{"formula": "beta-Ga2O3", "sg": "C2/m", "case": "+2% biaxial strain in the (001) plane", "xc": "GFN1-xTB (tight binding)", "strain energy per atom [meV atom⁻¹]": 6.851, "direction-averaged in-plane stress σ_ip (positive for tension) [GPa]": 4.772}
{"formula": "orthorhombic SiGeO4", "sg": "No. 65", "case": "biaxially strained by -0.75% in the (001) plane", "xc": "PET-MAD-S 1.6+D3(BJ) (machine-learned potential)", "strain energy per atom [meV atom⁻¹]": 1.430, "direction-averaged in-plane stress σ_ip (positive for tension) [GPa]": -3.672}
{"formula": "rhombohedral LiFePO4", "sg": "No. 148", "case": "biaxially strained by +1.5% in the (0001) plane", "xc": "PET-OMat-S (machine-learned potential)", "remark": "not the ground state", "strain energy per atom [meV atom⁻¹]": 2.936, "direction-averaged in-plane stress σ_ip (positive for tension) [GPa]": 2.591}
{"formula": "Ga2Al4As3Sb3", "sg": "Cm", "case": "+4.5% shear strain between [100] and [010]", "xc": "LDA", "strain energy per atom [meV atom⁻¹]": 7.346, "shear stress component [GPa]": 2.082}
{"formula": "monoclinic ScAlO3", "sg": "No. 12", "case": "biaxially strained by -0.75% in the (001) plane", "xc": "rigid-ion Morse (force field)", "strain energy per atom [meV atom⁻¹]": 1.349, "direction-averaged in-plane stress σ_ip (positive for tension) [GPa]": -2.828}
{"formula": "orthorhombic TaTi3Si2Ge2", "sg": "No. 47", "case": "biaxially strained by -1.5% in the (100) plane", "xc": "GGA-PBE", "strain energy per atom [meV atom⁻¹]": 4.644, "direction-averaged in-plane stress σ_ip (positive for tension) [GPa]": -2.930}
{"formula": "orthorhombic RbOH", "sg": "No. 63", "case": "(001) biaxial strain, ε_∥ = +2%, ε_⊥ = 0", "xc": "revPBE", "remark": "doubtful: it relaxed to a cell whose proportions differ from the given one's by over 8%", "strain energy per atom [meV atom⁻¹]": 1.417, "direction-averaged in-plane stress σ_ip (positive for tension) [GPa]": 0.501}
{"formula": "monoclinic MgGeN2", "sg": "No. 14", "case": "biaxially strained by +1% in the (010) plane", "xc": "RPBE", "strain energy per atom [meV atom⁻¹]": 1.534, "direction-averaged in-plane stress σ_ip (positive for tension) [GPa]": 1.957}
{"formula": "orthorhombic Nb3ZrO8", "sg": "No. 65", "case": "(010) biaxial strain, ε_∥ = +3.6%, ε_⊥ = 0", "xc": "r²SCAN", "strain energy per atom [meV atom⁻¹]": 51.13, "direction-averaged in-plane stress σ_ip (positive for tension) [GPa]": 20.47}
{"formula": "orthorhombic HfSiO4", "sg": "No. 65", "case": "biaxially strained by +1.2% in the (100) plane", "xc": "GGA-PBE", "strain energy per atom [meV atom⁻¹]": 4.180, "direction-averaged in-plane stress σ_ip (positive for tension) [GPa]": 5.620}
{"formula": "tetragonal Mg2PbSn2S5", "sg": "No. 139", "case": "biaxially strained by +2% in the (001) plane", "xc": "GGA-PBE", "strain energy per atom [meV atom⁻¹]": 6.771, "direction-averaged in-plane stress σ_ip (positive for tension) [GPa]": 2.299}
{"formula": "tetragonal Ba3TaTi2O9", "sg": "No. 123", "case": "uniaxial ε_[110] = +3%, ε_⊥ = 0", "xc": "MACE-MPA-0 (machine-learned potential)", "strain energy per atom [meV atom⁻¹]": 10.67, "uniaxial stress (tension positive) [GPa]": 8.125}
{"formula": "trigonal Ru2IrCo", "sg": "No. 156", "case": "biaxially strained by -1% in the (0001) plane", "xc": "MACE-MPA-0 (machine-learned potential)", "strain energy per atom [meV atom⁻¹]": 6.101, "direction-averaged in-plane stress σ_ip (positive for tension) [GPa]": -7.454}
{"formula": "willemite-II Si3N4", "case": "uniaxial ε_[001] = +2%, ε_⊥ = 0", "xc": "GGA-PBE", "strain energy per atom [meV atom⁻¹]": 4.323, "uniaxial stress (tension positive) [GPa]": 7.293}
{"formula": "cubic K4SnS4", "sg": "No. 215", "case": "biaxially strained by +0.75% in the (001) plane", "xc": "GGA-PBE", "strain energy per atom [meV atom⁻¹]": 0.294, "direction-averaged in-plane stress σ_ip (positive for tension) [GPa]": 0.230}
{"formula": "monoclinic Cu2CdSnO4", "sg": "No. 12", "case": "biaxially strained by -2% in the (001) plane", "xc": "GGA-PBEsol", "strain energy per atom [meV atom⁻¹]": 8.111, "direction-averaged in-plane stress σ_ip (positive for tension) [GPa]": -4.426}
{"formula": "trigonal Ti2HfCN2", "sg": "No. 156", "case": "biaxially strained by -3% in the (11-20) plane", "xc": "PET-OMAD-S (machine-learned potential)", "strain energy per atom [meV atom⁻¹]": 31.89, "direction-averaged in-plane stress σ_ip (positive for tension) [GPa]": -17.58}
{"formula": "tetragonal PbTiO3", "case": "ε_[110] = +1.5%, uniaxial", "xc": "revPBE", "strain energy per atom [meV atom⁻¹]": 1.653, "uniaxial stress (tension positive) [GPa]": 2.431}
{"formula": "orthorhombic W3MoS4Se4", "sg": "No. 25", "case": "biaxially strained by +2% in the (010) plane", "xc": "PBE+D3(BJ)", "strain energy per atom [meV atom⁻¹]": 11.43, "direction-averaged in-plane stress σ_ip (positive for tension) [GPa]": 4.897}
{"formula": "cubic Nb3Sn", "sg": "No. 221", "case": "[001], [110] shear strain component = +3.6%", "xc": "PET-MAD-S 1.6 (machine-learned potential)", "strain energy per atom [meV atom⁻¹]": 5.205, "shear stress component [GPa]": 2.538}
{"formula": "NbWV2O8", "sg": "P2/m", "case": "+2% uniaxial strain along [100]", "xc": "PET-OMat-S (machine-learned potential)", "remark": "doubtful: it relaxed to a cell whose proportions differ from the given one's by over 8%", "strain energy per atom [meV atom⁻¹]": 1.844, "uniaxial stress (tension positive) [GPa]": 2.615}
{"formula": "tetragonal Rb4KNaAu2O2", "sg": "No. 123", "case": "biaxially strained by -3% in the (001) plane", "xc": "CHGNet 0.3.0 (machine-learned potential)", "strain energy per atom [meV atom⁻¹]": 8.663, "direction-averaged in-plane stress σ_ip (positive for tension) [GPa]": -1.249}
{"formula": "monoclinic SnGe2N4", "sg": "No. 11", "case": "biaxially strained by -0.5% in the (100) plane", "xc": "GGA-PBEsol", "strain energy per atom [meV atom⁻¹]": 0.595, "direction-averaged in-plane stress σ_ip (positive for tension) [GPa]": -1.273}
{"formula": "R-Nb2O5", "case": "uniaxial ε_[010] = +1.5%, ε_⊥ = 0", "xc": "GGA-PBEsol", "remark": "doubtful", "strain energy per atom [meV atom⁻¹]": 2.917}
{"formula": "monoclinic CuIn4AuSn4", "sg": "No. 5", "case": "biaxially strained by -0.75% in the (001) plane", "xc": "GGA-PBEsol", "remark": "doubtful", "strain energy per atom [meV atom⁻¹]": 0.956}
{"formula": "GaS", "case": "sheet, -1.2% biaxial strain in its plane", "xc": "PET-OMat-S (machine-learned potential)", "strain energy per atom [meV atom⁻¹]": 2.550, "average in-plane stress σ_2D (+ tensile, − compressive) [N/m]": -1.220}
{"formula": "B20 CoSi", "case": "biaxially strained by -1.5% in the (001) plane", "xc": "GFN1-xTB (tight binding)", "strain energy per atom [meV atom⁻¹]": 5.817, "direction-averaged in-plane stress σ_ip (positive for tension) [GPa]": -5.592}
{"formula": "tetragonal Cu3Ag3Sn2", "sg": "No. 99", "case": "biaxially strained by -1.5% in the (001) plane", "xc": "GGA-PBE", "remark": "doubtful", "strain energy per atom [meV atom⁻¹]": 1.662}
{"formula": "wurtzite CdTe", "case": "biaxially strained by +1% in the (0001) plane", "xc": "SevenNet-0 (machine-learned potential)", "strain energy per atom [meV atom⁻¹]": 1.267, "direction-averaged in-plane stress σ_ip (positive for tension) [GPa]": 0.554}
{"formula": "monoclinic SnGe3SeTe3", "sg": "No. 8", "case": "biaxially strained by -2% in the (001) plane", "xc": "GGA-PBE", "strain energy per atom [meV atom⁻¹]": 6.778, "direction-averaged in-plane stress σ_ip (positive for tension) [GPa]": -1.914}
{"formula": "monoclinic SnGe7", "sg": "No. 8", "case": "[010], [100] shear strain component = +6.75%", "xc": "PET-OMat-S (machine-learned potential)", "strain energy per atom [meV atom⁻¹]": 10.51, "shear stress component [GPa]": 1.960}
{"formula": "C54 TiSi2", "case": "ε_[010] = +2.4%, uniaxial", "xc": "PET-MAD-S 1.6 (machine-learned potential)", "strain energy per atom [meV atom⁻¹]": 6.084, "uniaxial stress (tension positive) [GPa]": 5.623}